Formula  Symmetry  Case  Method  Result
ordered Mg0.5Cd0.25Zn0.25O  Cm  -  HISS  calculated band gap 3.63 eV
Al2GaPSb2  Cm  -  r2SCAN+D3(BJ)-ATM  volume 25.7 Å³/atom
In2S3  R-3c  Se substituting for In, 25% Se  DFT (PBEsol)  lattice constant a 6.526 Å; lattice constant c 17.89 Å; mean distance from the doped site to its 6 nearest neighbours 2.556 Å; change in volume per atom 0.164 %
Ni4Fe5Mn  Pmmm  -  SevenNet-0 (machine-learned potential)  bulk modulus 172 GPa